DFT results

An O atom (bonded to 1 In and 2 Ga at 1.80 to 2.22 Å) in amorphous InGaO_x (In/Ga = 1/5) (defect-free, quenched sample 1) was studied in HSE06 on r2SCAN geometries (remark: such values missed their lab check; a learned potential made the glass), where its quadrupole coupling C_Q of ¹⁷O equals 5.81 MHz.

An O atom (bonded to 2 In and 1 Ga; to 3 In and 1 Ga without the defect; 2.83 Å from the defect) at interstitial H (charge -1; as H on metal; nearest metals In at 1.9 Å, In at 2.0 Å, Ga at 2.8 Å, Ga at 3.2 Å and In at 3.4 Å) in amorphous InGaO_x (In/Ga = 3/1) was studied in HSE06 on r2SCAN geometries (remark: such values missed their lab check; a learned potential made the glass; usually not the lowest form at this charge), where its quadrupole coupling C_Q of ¹⁷O equals 5.61 MHz.

Within r2SCAN, an O atom (bonded to 1 Ga and 2 Zn; to 1 Ga and 3 Zn without the defect; 2.72 Å from the defect) at an O vacancy holding one H (charge -1; as H on metal; the missing O was bonded to 2 In and 1 Ga; nearest metals Zn at 1.5 Å, In at 1.9 Å, Zn at 2.1 Å, Zn at 2.6 Å and Ga at 3.0 Å) in InGaZnO$_4$ quenched into the amorphous state at 270 K ps⁻¹ (remark: such values missed their lab check; a learned potential made the glass; metals trap two of the electrons, and in HSE06 such forms are almost never as stable as charge +1; includes a lasting rearrangement of the glass) is found to have a quadrupole coupling C_Q of ¹⁷O of 5.36 MHz and a field-gradient asymmetry η of 0.72.

Within HSE06 on r2SCAN geometries, an O atom (bonded to 3 In; 3.37 Å from the defect) at interstitial H (charge -1; as a hydroxyl; nearest metals Zn at 2.4 Å, Zn at 2.4 Å, Zn at 2.5 Å, In at 2.8 Å and In at 2.9 Å) in a-InGaZnO (In:Ga:Zn = 3:1:2) (remark: such values missed their lab check; a learned potential made the glass; metals trap two of the electrons, and in HSE06 such forms are almost never as stable as charge +1) is found to have a quadrupole coupling C_Q of ¹⁷O of 4.78 MHz.

An O atom (bonded to 1 Ga and 2 Zn; 3.47 Å from the defect) at an O vacancy (charge 0; the missing O was bonded to 2 Ga and 2 Zn; nearest metals Ga at 1.4 Å, Ga at 1.6 Å, Zn at 2.3 Å, Zn at 2.8 Å and Zn at 2.9 Å) in amorphous Ga-Zn oxide (Ga:Zn = 1:1) was studied in HSE06 on r2SCAN geometries (remark: such values missed their lab check; a learned potential made the glass), where its quadrupole coupling C_Q of ¹⁷O equals -4.73 MHz.

Within r2SCAN, an O atom (bonded to 3 In; 2.98 Å from the defect) at an O vacancy (charge +2; the missing O was bonded to 4 In; nearest metals In at 2.2 Å, In at 2.5 Å, In at 2.6 Å, In at 2.6 Å and In at 3.7 Å) in a-InGaZnO (In:Ga:Zn = 10:1:1) (remark: such values missed their lab check; a learned potential made the glass; the sign means little, as η is near 1) is found to have a quadrupole coupling C_Q of ¹⁷O of -6.86 MHz and a field-gradient asymmetry η of 0.96.

Within LAK on r2SCAN geometries, an O atom (bonded to 2 In and 2 Zn; 3.08 Å from the defect) at an O vacancy holding one H (charge -1; as H on metal; the missing O was bonded to 3 In and 1 Zn; nearest metals In at 1.9 Å, In at 2.2 Å, In at 2.2 Å, In at 2.4 Å and Zn at 2.9 Å) in a-InGaZnO (In:Ga:Zn = 4:2:3) (remark: such values missed their lab check; a learned potential made the glass; it may ionize in a larger cell; metals trap two of the electrons, and in HSE06 such forms are almost never as stable as charge +1) is found to have a quadrupole coupling C_Q of ¹⁷O of 2.92 MHz.

Within HSE06 on r2SCAN geometries, an O atom (bonded to 1 In and 2 Zn; 2.76 Å from the defect) at interstitial H (charge -1; as a hydroxyl; nearest metals Ga at 2.5 Å, Zn at 2.8 Å, In at 2.9 Å, Ga at 3.0 Å and Zn at 3.3 Å) in a-InGaZnO (In:Ga:Zn = 1:1:2) (remark: such values missed their lab check; a learned potential made the glass; metals trap two of the electrons, and in HSE06 such forms are almost never as stable as charge +1; includes a lasting rearrangement of the glass) is found to have a quadrupole coupling C_Q of ¹⁷O of 3.48 MHz.

An O atom (bonded to 1 In and 3 Zn; 2.44 Å from the defect) at interstitial H (charge -1; as a hydroxyl; nearest metals Zn at 2.4 Å, Zn at 2.4 Å, Zn at 2.6 Å, Zn at 2.8 Å and Zn at 2.9 Å) in amorphous In-Zn oxide (In:Zn = 1:5) was studied in LAK on r2SCAN geometries (remark: such values missed their lab check; a learned potential made the glass; it may ionize in a larger cell; metals trap two of the electrons, and in HSE06 such forms are almost never as stable as charge +1; includes a lasting rearrangement of the glass; the sign means little, as η is near 1), where its quadrupole coupling C_Q of ¹⁷O equals -2.28 MHz.

An O atom (of a hydroxyl; neighbours Ga at 1.90 Å (which has 4 O), Ga at 1.93 Å (5 O); H at 0.996 Å; 1.0 Å from the defect) at an O vacancy holding two H (charge +2; as one H on metal and a hydroxyl; the missing O was bonded to 2 Ga and 2 Zn; nearest metals Ga at 1.8 Å, Zn at 2.2 Å, Ga at 2.3 Å, Zn at 2.5 Å and Ga at 3.2 Å) in amorphous GaZnO_x (Ga/Zn = 5/1) was studied in LAK on r2SCAN geometries (remark: such values missed their lab check; a learned potential made the glass; the sign means little, as η is near 1), where its quadrupole coupling C_Q of ¹⁷O equals 6.09 MHz and its field-gradient asymmetry η equals 0.92.

Within HSE06 on r2SCAN geometries, an O atom (bonded to 3 In and 1 Ga at 1.85 to 2.49 Å) in amorphous InGaO_x (In/Ga = 1/1) (defect-free, quenched sample 3) (remark: such values missed their lab check; a learned potential made the glass) is found to have a quadrupole coupling C_Q of ¹⁷O of -3.57 MHz.

Within LAK on r2SCAN geometries, an O atom (bonded to 2 Ga and 1 Zn; 2.83 Å from the defect) at interstitial H (charge -1; as H on metal; nearest metals Ga at 1.6 Å, Ga at 2.4 Å, Zn at 2.4 Å, Ga at 2.8 Å and Zn at 2.9 Å) in a-InGaZnO (In:Ga:Zn = 1:3:2) (remark: such values missed their lab check; a learned potential made the glass; usually not the lowest form at this charge; includes a lasting rearrangement of the glass) is found to have a quadrupole coupling C_Q of ¹⁷O of 4.06 MHz.

An O atom (bonded to 3 In and 1 Zn; 2.94 Å from the defect) at an O vacancy (charge 0; the missing O was bonded to 3 In; nearest metals In at 1.6 Å, In at 2.0 Å, In at 2.3 Å, In at 3.6 Å and In at 3.6 Å) in amorphous InZnO_x (In/Zn = 2/1) was studied in LAK on r2SCAN geometries (remark: such values missed their lab check; a learned potential made the glass; it may ionize in a larger cell), where its quadrupole coupling C_Q of ¹⁷O equals -2.51 MHz.

An O atom (bonded to 3 In and 1 Zn; 3.78 Å from the defect) at interstitial H (charge -1; as a hydroxyl; nearest metals Zn at 2.4 Å, Zn at 2.5 Å, In at 2.5 Å, In at 2.6 Å and In at 2.7 Å) in amorphous In-Zn oxide (In:Zn = 1:1) was studied in r2SCAN (remark: such values missed their lab check; a learned potential made the glass; it may ionize in a larger cell; metals trap two of the electrons, and in HSE06 such forms are almost never as stable as charge +1; includes a lasting rearrangement of the glass), where its quadrupole coupling C_Q of ¹⁷O equals 1.90 MHz and its field-gradient asymmetry η equals 0.24.

An O atom (bonded to 2 Ga and 1 Zn at 1.87 to 2.05 Å) in a-InGaZnO (In:Ga:Zn = 2:1:2) (defect-free, quenched sample 2) was studied in r2SCAN with semicore states (remark: such values missed their lab check; a learned potential made the glass), where its quadrupole coupling C_Q of ¹⁷O equals 4.40 MHz.

Within LAK on r2SCAN geometries, an O atom (bonded to 3 In and 1 Zn; to 3 In and 2 Zn without the defect; 3.04 Å from the defect) at interstitial H (charge +1; as a hydroxyl; nearest metals Zn at 2.4 Å, Zn at 2.4 Å, Zn at 2.5 Å, Zn at 2.9 Å and Zn at 2.9 Å) in amorphous InZnO_x (In/Zn = 1/3) (remark: such values missed their lab check; a learned potential made the glass) is found to have a quadrupole coupling C_Q of ¹⁷O of 4.15 MHz.

Within LAK on r2SCAN geometries, an O atom (bonded to 4 In; 3.09 Å from the defect) at an O vacancy (charge +2; the missing O was bonded to 3 In; nearest metals In at 2.5 Å, In at 2.9 Å, In at 3.2 Å, In at 3.6 Å and In at 3.8 Å) in amorphous In$_2$O$_3$ (a-In$_2$O$_3$) (remark: such values missed their lab check; a learned potential made the glass; includes a lasting rearrangement of the glass) is found to have a quadrupole coupling C_Q of ¹⁷O of 1.67 MHz.